Simulation summary

crystal, symmetry, theory, result
Lu2NbO5(OH), No. 7, r2SCAN, density 7.98 g/cm³; energy above the lowest-energy combination of other phases 26 meV atom⁻¹; energy of cohesion 6.61 eV atom⁻¹
Co2MnS6, No. 58, PBE, density 4.82 g/cm³; energy above the lowest-energy combination of other phases 6 meV atom⁻¹; energy of cohesion 4.03 eV atom⁻¹; DOS(E_F) 0.36 per eV per atom